r2SCAN+rVV10 run on Mg3ZnTa2O9 in #158 finished: volume per atom = 11 Å³/atom
r2SCAN with independent particles and r2SCAN's gap, where absorption reaches 1 per μm run on Ag2SrO2 in I41/amd finished: optical absorption edge taken at α = 1 μm⁻¹ = 2.37 eV